Q: What does LDA give for the calcium magnesium gallium nitride Ca2MgGaN3 in Cm?
A: The magnetic moment per atom is 0.00 μ_B/atom.

Q: What does r²SCAN give for UCoC2 in Amm2?
A: The magnetic moment per atom is 0.00 μ_B/atom.

Q: What does r2SCAN+rVV10 give for the lithium barium germanide LiBaGe2 in Pnma?
A: The magnetic moment per atom is 0.00 μ_B/atom.

Task: estimate the r2SCAN+rVV10 result for the praseodymium rhodium silicide PrRh3Si2 in Imma (remark: 4f moments left out).
Answer: magnetic moment per atom 0.00 μ_B/atom

Q: What does r²SCAN give for the barium protactinium phosphide BaPaP2 in Fd-3m (remark: the magnetic order is undecided)?
A: The magnetic moment per atom is 0.17 μ_B/atom.

Task: estimate the rev-vdW-DF2 result for Hg2O (mercury(I) oxide) in C2/c.
Answer: magnetic moment per atom 0.00 μ_B/atom

Task: estimate the r²SCAN result for LiPt3Sn2 intermetallic in P6/mmm.
Answer: magnetic moment per atom 0.00 μ_B/atom

Task: estimate the r²SCAN result for NaRhIn2 intermetallic in Cmcm.
Answer: magnetic moment per atom 0.00 μ_B/atom

Q: What does r²SCAN give for the sodium palladium hydride Na2PdH5 in P4/mmm?
A: The magnetic moment per atom is 0.00 μ_B/atom.

Q: What does r2SCAN+rVV10 give for the thallium silver selenide TlAgSe in Pnma?
A: The magnetic moment per atom is 0.00 μ_B/atom.

Q: What does r²SCAN give for the lanthanum actinium bismuth telluride LaAc2Bi3Te2 in I4/mmm?
A: The magnetic moment per atom is 0.00 μ_B/atom.

Task: estimate the r²SCAN result for Ba5SrPtHg2 intermetallic in I4mm.
Answer: magnetic moment per atom 0.00 μ_B/atom

Task: estimate the r2SCAN+rVV10 result for the sodium beryllium aluminum fluoride Na2Be3Al2F14 in P2_1/m.
Answer: magnetic moment per atom 0.00 μ_B/atom

Task: estimate the r²SCAN result for tetragonal pentamolybdenum trisilicide.
Answer: magnetic moment per atom 0.00 μ_B/atom

Q: What does r2SCAN+rVV10 give for GeN2H4 in C2/c?
A: The magnetic moment per atom is 0.00 μ_B/atom.

Task: estimate the r²SCAN result for VCrSi4 in Cmmm (remark: the magnetic order is undecided).
Answer: magnetic moment per atom 0.09 μ_B/atom

Task: estimate the r²SCAN result for AcRh3B2 in P6/mmm.
Answer: magnetic moment per atom 0.00 μ_B/atom

Task: estimate the r²SCAN result for ScPd6In intermetallic in Fm-3m.
Answer: magnetic moment per atom 0.00 μ_B/atom

Task: estimate the r²SCAN result for MoCaO3F2 in Cc.
Answer: magnetic moment per atom 0.00 μ_B/atom

Task: estimate the r²SCAN result for Li2Cr2O7 (lithium dichromate) in C2/m.
Answer: magnetic moment per atom 0.00 μ_B/atom

Q: What does r2SCAN+rVV10 give for Na2O2 in Cmce?
A: The magnetic moment per atom is 0.00 μ_B/atom.

Q: What does HSE06 give for AlSiP in Imm2?
A: The magnetic moment per atom is 0.00 μ_B/atom.

Task: estimate the r²SCAN result for the titanium manganese cobalt germanide TiMnCo3Ge in P3m1.
Answer: magnetic moment per atom 1.00 μ_B/atom

Q: What does optB86b-vdW give for the sodium barium phosphide Na2Ba2P in P-3m1?
A: The magnetic moment per atom is 0.00 μ_B/atom.

Q: What does r²SCAN give for BeLiBO3 in Cc?
A: The magnetic moment per atom is 0.00 μ_B/atom.

Q: What does HSE06 give for LiZnSb in F-43m?
A: The magnetic moment per atom is 0.00 μ_B/atom.

Task: estimate the r²SCAN result for MgPd intermetallic in P4/mmm.
Answer: magnetic moment per atom 0.00 μ_B/atom

Task: estimate the r2SCAN+rVV10 result for SiO2 (silica) in Cmc2_1.
Answer: magnetic moment per atom 0.00 μ_B/atom

Q: What does r²SCAN give for LaBa2AsO6 in Fm-3m?
A: The magnetic moment per atom is 0.00 μ_B/atom.

Task: estimate the r²SCAN result for PbTiTeO6 in P312.
Answer: magnetic moment per atom 0.00 μ_B/atom

Task: estimate the HSE06 result for the lead hafnium titanium oxide Pb2HfTiO6 in I4mm.
Answer: magnetic moment per atom 0.00 μ_B/atom

Task: estimate the PBEsol result for the technetium aluminum boride Tc2AlB2 in P4/mbm.
Answer: magnetic moment per atom 0.00 μ_B/atom